First-principles data

NiAs-type BaO [P63/mmc, hexagonal] by PET-OMAD-S (machine-learned potential) → bulk elastic modulus 71 GPa [measured: BaO (rock salt, Fm-3m): bulk modulus 72 GPa (280 K, adiabatic, Hill average of single-crystal constants, ultrasonic pulse)]
Ag2InAlO4 [P-3m1], on the lattice of Ag2InGaO4 by mTASK → theoretical smallest valence-to-conduction band gap at the same k-point 2.612 eV